Calculated properties

TaRu3Ge2 (space group P4/mmm)
functional: HSEsol
theoretical band gap: 0.00 eV

WCrN (space group P4/nmm)
functional: LDA
theoretical band gap: 0.00 eV

CuPt-ordered In0.5Ga0.5P (space group No. 160), +3% biaxial strain in the (10-10) plane
functional: PBEsol+D3(BJ)
theoretical band gap: 0.29 eV
measured: unstrained In0.5Ga0.5P (CuPt-ordered, R3m): band gap = 1.85 eV (298 K, ordered alloy, smallest gap observed)

ε-NTi2 (space group No. 136), -0.75% uniaxial strain along [110]
functional: BLYP
theoretical band gap: 0.00 eV

Ge4AsP3 (space group I4mm), at 6 GPa
functional: PBEsol
theoretical band gap: 0.00 eV

tetragonal Sb2V (space group No. 140), -2% biaxial strain in the (110) plane
functional: PBEsol
theoretical band gap: 0.00 eV

CaAu2AlS4 (space group I-42m)
functional: HSE06
theoretical band gap: 0.00 eV

hexagonal GeRuSc (space group No. 189)
functional: HSE06
theoretical band gap: 0.00 eV

trigonal AsMg2PSr (space group No. 156)
functional: DD-r2SCANH
theoretical band gap: 2.27 eV

Ca2CN2Cl2 (space group C2/m)
functional: PBEsol
theoretical band gap: 4.53 eV

Ca2BiNbO6 (space group R-3)
functional: MN12-SX
theoretical band gap: 3.19 eV

trigonal ordered In0.125Ga0.875Se0.75S0.25 (space group No. 156), +1% uniaxial strain along [11-20]
functional: HSEsol+SOC
theoretical band gap: 1.56 eV

rhombohedral BaPd2Sn (space group No. 166)
functional: HSE06
theoretical band gap: 0.00 eV

monoclinic HgK2SSe3Sn (space group No. 8)
functional: PBEsol
theoretical band gap: 0.46 eV

Au2ZnSnTe4 (space group I-42m), on the lattice of Ag2ZnSnTe4
functional: HSE06
theoretical band gap: 0.00 eV

tetragonal AgSn4 (space group No. 139)
functional: vdW-DF3-opt1
theoretical band gap: 0.00 eV

orthorhombic BeO3Zn2 (space group No. 44)
functional: HSE06
theoretical band gap: 3.56 eV

Sc3Zn2Cd (space group P4/mmm), on the lattice of Sc3Zn2In
functional: LDA
theoretical band gap: 0.00 eV

orthorhombic FePb2 (space group No. 69)
functional: vdW-DF-cx
theoretical band gap: 0.00 eV

monoclinic AgCl6KSb (space group No. 5)
functional: r2SCAN+SOC
theoretical band gap: 0.00 eV

tetragonal AlLa6SiZn4 (space group No. 139)
functional: r2SCAN
theoretical band gap: 0.00 eV

Ba2CuO2F (space group R-3m), -1% biaxial strain in the (0001) plane
functional: PBEsol
theoretical band gap: 2.30 eV

orthorhombic Co4Ni (space group No. 71), +1.2% biaxial strain in the (100) plane
functional: HSE06
theoretical band gap: 0.00 eV

tetragonal Au2BaSn2 (space group No. 139), +3% shear strain between [110] and [001]
functional: HSE06
theoretical band gap: 0.00 eV

trigonal HfMoSe2Te2 (space group No. 164), on the lattice of HfZrSe2Te2
functional: rVV10
theoretical band gap: 0.00 eV

BaSrTe2O6 (space group R-3)
functional: HISS
theoretical band gap: 5.60 eV

Y6AlGaSe4 (space group C2/m), +1.5% biaxial strain in the (001) plane, other dimensions held
functional: HSE06
theoretical band gap: 0.00 eV

AsTe2 (space group C2/m)
functional: WC
theoretical band gap: 0.00 eV

monoclinic Lu6N3OS2 (space group No. 12)
functional: HSE06
theoretical band gap: 0.00 eV

tetragonal Al2As2InP (space group No. 119), at 2 GPa
functional: DSH
theoretical band gap: 2.09 eV

orthorhombic ordered Sc0.25Al0.75N (space group No. 38), at 10 GPa
functional: ωB97X
theoretical band gap: 9.21 eV

hexagonal Au3Nb4 (space group No. 191)
functional: AM05
theoretical band gap: 0.00 eV